Computed values

compound & system & theory & electronic density of states near the Fermi level (within about 0.4 eV) [states/eV per atom] \\
\hline
Ti3S5Se & neutral S vacancy (site 2 of 5) in a sheet, 27-atom cell & RPBE & 0.352 \\